InAlZnO4 [R3m]
functional: r²SCAN+rVV10
directional harmonic mean hole mass ⟨1/mh*⟩⁻¹: 1.717 m₀

Pt3SSe5 [P3m1]
functional: rev-vdW-DF2
mean atomic volume: 20.9 Å3/atom